Calculated properties

## layer of surface-bound CHC on a (110) slab of tetragonal MoSi2 terminated by both Mo and Si atoms, periodic surface cell of 1.25 square nanometres
rev-vdW-DF2 results
remark: not checked against measurements; at best metastable in rev-vdW-DF2; lies above a mixture of thinner and denser layers in rev-vdW-DF2
average formation energy per adsorbate at a coverage of 7.2 nm⁻², relative to gas-phase CH4 and H2: 3.63 eV

## CH2CHCH2 adsorbed on Co/Si-terminated CoSi2(110), periodic surface cell of 1.21 square nanometres
r2SCAN+rVV10//rev-vdW-DF2 results
remark: not checked against measurements
average formation energy per adsorbate at a coverage of 7.4 nm⁻², relative to gas-phase CH4 and H2: 3.33 eV

## CH3O overlayer on Ir(211), periodic surface cell of 1.09 square nanometres
RPBE//rev-vdW-DF2 results
Ē_f per adsorbate (θ = 9.1 nm⁻², zero of energy: CH4(g), H2O(g), H2(g)): 1.95 eV
Ē_f per adsorbate (θ = 11.0 nm⁻², zero of energy: CH4(g), H2O(g), H2(g)): 2.38 eV

## adsorbed layer of chlorine atoms on the N termination of epsilon-TaN(10-11), periodic surface cell of 1.12 square nanometres
optB88-vdW//rev-vdW-DF2 results
remark: not checked against measurements
mean formation energy per adsorbate at 0.9 per nm², against Cl2(g): -3.41 eV
mean formation energy per adsorbate at 3.6 per nm², against Cl2(g): -3.41 eV
mean formation energy per adsorbate at 5.4 per nm², against Cl2(g): -3.06 eV
mean formation energy per adsorbate at 7.1 per nm², against Cl2(g): -2.85 eV
mean formation energy per adsorbate at 8.0 per nm², against Cl2(g): -2.66 eV
mean formation energy per adsorbate at 8.9 per nm², against Cl2(g): -2.51 eV

## an adlayer of SiH on Ni/Si-terminated NiSi(111), 1.16 nm² cell
r2SCAN+rVV10//rev-vdW-DF2 results
remark: not checked against measurements; the surface itself rearranges
average formation energy per adsorbate at a coverage of 11.2 nm⁻², relative to gas-phase SiH4 and H2: -0.38 eV

## adsorbed layer of O atoms on Cu(111), periodic surface cell of 0.9 square nanometres
r2SCAN+rVV10//rev-vdW-DF2 results
remark: the surface itself rearranges; may be too high, as it was run without spin
mean formation energy per adsorbate at 5.5 per nm², against O2(g): -1.88 eV
mean formation energy per adsorbate at 6.7 per nm², against O2(g): -1.77 eV

## adlayer of atomic H on Ru/Si-terminated CsCl-type RuSi(110), periodic surface cell of 0.97 square nanometres
optB88-vdW//rev-vdW-DF2 results
remark: not checked against measurements
mean formation energy per adsorbate at 14.4 per nm², against H2(g): -0.10 eV
mean formation energy per adsorbate at 16.5 per nm², against H2(g): -0.08 eV

## atomic O adlayer on Al-terminated Al3Ti(110), periodic surface cell of 1.4 square nanometres
RPBE//rev-vdW-DF2 results
remark: not checked against measurements; the surface itself rearranges
mean formation energy per adsorbate at 19.3 per nm², against O2(g): -3.86 eV

## an adlayer of CH3O on Co(0001), 0.85 nm² cell
RPBE//rev-vdW-DF2 results
remark: not checked against measurements
Ē_f per adsorbate (θ = 8.2 nm⁻², zero of energy: CH4(g), H2O(g), H2(g)): 1.56 eV
Ē_f per adsorbate (θ = 9.4 nm⁻², zero of energy: CH4(g), H2O(g), H2(g)): 1.76 eV
Ē_f per adsorbate (θ = 10.6 nm⁻², zero of energy: CH4(g), H2O(g), H2(g)): 2.03 eV

## CH3O adsorbed on Co/Si-terminated CoSi(100), periodic surface cell of 1.17 square nanometres
RPBE//rev-vdW-DF2 results
remark: not checked against measurements; the surface itself rearranges; lies above a mixture of thinner and denser layers in rev-vdW-DF2
Ē_f per adsorbate (θ = 7.7 nm⁻², zero of energy: CH4(g), H2O(g), H2(g)): 1.29 eV

## adlayer of iPr-amd on Ni-terminated δ-Ni2Si(100) (axes b < a < c), 1.57 nm² cell, iPr-amd: N,N'-diisopropylacetamidinate
RPBE//rev-vdW-DF2 results
remark: not checked against measurements
Ē_f per adsorbate (θ = 0.6 nm⁻², zero of energy: CH4(g), NH3(g), H2(g)): 8.36 eV
Ē_f per adsorbate (θ = 1.3 nm⁻², zero of energy: CH4(g), NH3(g), H2(g)): 8.61 eV
Ē_f per adsorbate (θ = 1.9 nm⁻², zero of energy: CH4(g), NH3(g), H2(g)): 9.10 eV

## an adlayer of CHC on Ru(10-15), 1.35 nm² cell
RPBE//rev-vdW-DF2 results
average formation energy per adsorbate at a coverage of 0.7 nm⁻², relative to gas-phase CH4 and H2: 2.06 eV
average formation energy per adsorbate at a coverage of 3.0 nm⁻², relative to gas-phase CH4 and H2: 2.25 eV
average formation energy per adsorbate at a coverage of 4.4 nm⁻², relative to gas-phase CH4 and H2: 2.41 eV
average formation energy per adsorbate at a coverage of 5.9 nm⁻², relative to gas-phase CH4 and H2: 2.55 eV
average formation energy per adsorbate at a coverage of 7.4 nm⁻², relative to gas-phase CH4 and H2: 2.69 eV
average formation energy per adsorbate at a coverage of 8.1 nm⁻², relative to gas-phase CH4 and H2: 2.84 eV

## cyclopentadienyl adsorbates on rhodium (211), periodic surface cell of 1.78 square nanometres
r2SCAN+rVV10//rev-vdW-DF2 results
remark: not checked against measurements; the slab's lower magnetic state isn't used
average formation energy per adsorbate at a coverage of 0.6 nm⁻², relative to gas-phase CH4 and H2: 3.97 eV
average formation energy per adsorbate at a coverage of 1.1 nm⁻², relative to gas-phase CH4 and H2: 3.99 eV
average formation energy per adsorbate at a coverage of 1.7 nm⁻², relative to gas-phase CH4 and H2: 4.06 eV
average formation energy per adsorbate at a coverage of 2.2 nm⁻², relative to gas-phase CH4 and H2: 4.09 eV
average formation energy per adsorbate at a coverage of 2.8 nm⁻², relative to gas-phase CH4 and H2: 4.36 eV
average formation energy per adsorbate at a coverage of 3.4 nm⁻², relative to gas-phase CH4 and H2: 4.52 eV

## adlayer of atomic Al on Al-terminated γ-TiAl(110), periodic surface cell of 1.37 square nanometres
rev-vdW-DF2 results
remark: not checked against measurements; lies above a mixture of thinner and denser layers in rev-vdW-DF2
E_f per adsorbate at 2.2 nm⁻² (average, referenced to bulk Al): -0.06 eV
E_f per adsorbate at 4.4 nm⁻² (average, referenced to bulk Al): -0.08 eV
E_f per adsorbate at 6.6 nm⁻² (average, referenced to bulk Al): -0.10 eV
E_f per adsorbate at 13.1 nm⁻² (average, referenced to bulk Al): -0.11 eV
E_f per adsorbate at 15.3 nm⁻² (average, referenced to bulk Al): -0.11 eV

## adsorbed layer of Al atoms on Mo(321), periodic surface cell of 1.11 square nanometres
RPBE//rev-vdW-DF2 results
remark: not checked against measurements; lies above a mixture of thinner and denser layers in rev-vdW-DF2
E_f per adsorbate at 3.6 nm⁻² (average, referenced to bulk Al): -1.26 eV
E_f per adsorbate at 7.2 nm⁻² (average, referenced to bulk Al): -1.16 eV
E_f per adsorbate at 9.0 nm⁻² (average, referenced to bulk Al): -1.08 eV
E_f per adsorbate at 11.7 nm⁻² (average, referenced to bulk Al): -0.95 eV
E_f per adsorbate at 12.6 nm⁻² (average, referenced to bulk Al): -0.89 eV
E_f per adsorbate at 14.4 nm⁻² (average, referenced to bulk Al): -0.78 eV

## an adlayer of atomic B on Ni(111), 0.85 nm² cell
optB88-vdW//rev-vdW-DF2 results
remark: not checked against measurements; the surface itself rearranges; lies above a mixture of thinner and denser layers in rev-vdW-DF2; may be far too high, as forms that rebuild the surface were set aside
average formation energy per adsorbate at a coverage of 9.4 nm⁻², relative to gas-phase BH3 and H2: -1.15 eV

## Si-terminated C54-TiSi2(111) with an adlayer of CH, periodic surface cell of 1.36 square nanometres
RPBE//rev-vdW-DF2 results
remark: not checked against measurements; the surface itself rearranges; at best metastable in rev-vdW-DF2
average formation energy per adsorbate at a coverage of 12.5 nm⁻², relative to gas-phase CH4 and H2: 2.11 eV

## an adlayer of CH3O on Si-terminated TaSi2(10-12), 1.53 nm² cell
rev-vdW-DF2 results
remark: not checked against measurements; the surface itself rearranges
Ē_f per adsorbate (θ = 9.2 nm⁻², zero of energy: CH4(g), H2O(g), H2(g)): 0.24 eV

## an adlayer of CH3O on Al/Co-terminated CoAl(110), 0.91 nm² cell
RPBE//rev-vdW-DF2 results
remark: not checked against measurements; the surface itself rearranges; the program warned about an electronic state
Ē_f per adsorbate (θ = 12.1 nm⁻², zero of energy: CH4(g), H2O(g), H2(g)): 1.80 eV

## an adlayer of atomic Ir on Si-terminated IrSi(011) (axes b < a < c), 1.57 nm² cell
RPBE//rev-vdW-DF2 results
remark: not checked against measurements; at best metastable in rev-vdW-DF2; lies above a mixture of thinner and denser layers in rev-vdW-DF2; may be far too high, as forms that rebuild the surface were set aside
E_f per adsorbate at 15.3 nm⁻² (average, referenced to bulk Ir): 0.48 eV

## CH3C adsorbed on Hf/N-terminated HfN(100), periodic surface cell of 1.03 square nanometres
rev-vdW-DF2 results
remark: not checked against measurements; the program warned about an electronic state
average formation energy per adsorbate at a coverage of 1.0 nm⁻², relative to gas-phase CH4 and H2: 2.75 eV
average formation energy per adsorbate at a coverage of 1.9 nm⁻², relative to gas-phase CH4 and H2: 2.72 eV
average formation energy per adsorbate at a coverage of 2.9 nm⁻², relative to gas-phase CH4 and H2: 2.71 eV
average formation energy per adsorbate at a coverage of 3.9 nm⁻², relative to gas-phase CH4 and H2: 2.70 eV
average formation energy per adsorbate at a coverage of 4.9 nm⁻², relative to gas-phase CH4 and H2: 2.73 eV
average formation energy per adsorbate at a coverage of 5.8 nm⁻², relative to gas-phase CH4 and H2: 2.76 eV

## CN adsorbed on Si-terminated tetragonal WSi2(112), periodic surface cell of 1.24 square nanometres
rev-vdW-DF2 results
remark: not checked against measurements; the surface itself rearranges; may be far too high, as forms that rebuild the surface were set aside
Ē_f per adsorbate (θ = 11.3 nm⁻², zero of energy: CH4(g), NH3(g), H2(g)): 2.72 eV
Ē_f per adsorbate (θ = 12.9 nm⁻², zero of energy: CH4(g), NH3(g), H2(g)): 2.74 eV

## HCOO overlayer on W(110), periodic surface cell of 1.14 square nanometres
r2SCAN+rVV10//rev-vdW-DF2 results
Ē_f per adsorbate (θ = 0.9 nm⁻², zero of energy: H2O(g), CH4(g), H2(g)): -0.21 eV
Ē_f per adsorbate (θ = 7.0 nm⁻², zero of energy: H2O(g), CH4(g), H2(g)): -0.21 eV
Ē_f per adsorbate (θ = 7.9 nm⁻², zero of energy: H2O(g), CH4(g), H2(g)): 0.10 eV
Ē_f per adsorbate (θ = 8.8 nm⁻², zero of energy: H2O(g), CH4(g), H2(g)): 0.38 eV

## adsorbate layer of N(CH3)2 on Al3Ta(110) with Al termination, periodic surface cell of 1.4 square nanometres
r2SCAN+rVV10//rev-vdW-DF2 results
remark: not checked against measurements
Ē_f per adsorbate (θ = 5.7 nm⁻², zero of energy: CH4(g), NH3(g), H2(g)): 1.52 eV

## adsorbed CH3CH(CH2)CH3 on the Al-terminated (001) surface of θ-CuAl2, periodic surface cell of 1.46 square nanometres
r2SCAN+rVV10//rev-vdW-DF2 results
remark: not checked against measurements; the surface itself rearranges
average formation energy per adsorbate at a coverage of 3.4 nm⁻², relative to gas-phase CH4 and H2: 2.18 eV
average formation energy per adsorbate at a coverage of 4.1 nm⁻², relative to gas-phase CH4 and H2: 2.14 eV
average formation energy per adsorbate at a coverage of 4.8 nm⁻², relative to gas-phase CH4 and H2: 2.33 eV
average formation energy per adsorbate at a coverage of 5.5 nm⁻², relative to gas-phase CH4 and H2: 2.62 eV

## adsorbate layer of CN on NiSi2(111) with Si termination, periodic surface cell of 1.15 square nanometres
RPBE//rev-vdW-DF2 results
remark: not checked against measurements
Ē_f per adsorbate (θ = 0.9 nm⁻², zero of energy: CH4(g), NH3(g), H2(g)): 2.82 eV
Ē_f per adsorbate (θ = 3.5 nm⁻², zero of energy: CH4(g), NH3(g), H2(g)): 2.98 eV
Ē_f per adsorbate (θ = 5.2 nm⁻², zero of energy: CH4(g), NH3(g), H2(g)): 3.07 eV
Ē_f per adsorbate (θ = 7.8 nm⁻², zero of energy: CH4(g), NH3(g), H2(g)): 3.16 eV

## adlayer of HfCp on Si-terminated HfSi(210) (axes b < c < a), periodic surface cell of 1.07 square nanometres
r2SCAN+rVV10//rev-vdW-DF2 results
remark: not checked against measurements; lies above a mixture of thinner and denser layers in rev-vdW-DF2
mean energy of formation per adsorbate from Hf(s), CH4(g) and H2(g) at 1.9 per nm²: 4.95 eV

## an adlayer of CN on Si-terminated ZrSi2(021) (axes c < a < b), 0.92 nm² cell
rev-vdW-DF2 results
remark: not checked against measurements
Ē_f per adsorbate (θ = 1.1 nm⁻², zero of energy: CH4(g), NH3(g), H2(g)): 1.86 eV
Ē_f per adsorbate (θ = 3.3 nm⁻², zero of energy: CH4(g), NH3(g), H2(g)): 1.89 eV

## Me-amd-covered Al/Rh-terminated RhAl(110), 1.01 nm² cell, Me-amd: N,N'-dimethylacetamidinate
RPBE//rev-vdW-DF2 results
remark: not checked against measurements
Ē_f per adsorbate (θ = 1.0 nm⁻², zero of energy: CH4(g), NH3(g), H2(g)): 5.15 eV
Ē_f per adsorbate (θ = 2.0 nm⁻², zero of energy: CH4(g), NH3(g), H2(g)): 5.41 eV
Ē_f per adsorbate (θ = 3.0 nm⁻², zero of energy: CH4(g), NH3(g), H2(g)): 5.65 eV
Ē_f per adsorbate (θ = 4.0 nm⁻², zero of energy: CH4(g), NH3(g), H2(g)): 6.20 eV

## CH3C adlayer on the Si-terminated TiSi(210) surface (b < c < a), periodic surface cell of 0.97 square nanometres
r2SCAN+rVV10//rev-vdW-DF2 results
remark: not checked against measurements
average formation energy per adsorbate at a coverage of 7.2 nm⁻², relative to gas-phase CH4 and H2: 2.20 eV
average formation energy per adsorbate at a coverage of 8.2 nm⁻², relative to gas-phase CH4 and H2: 2.26 eV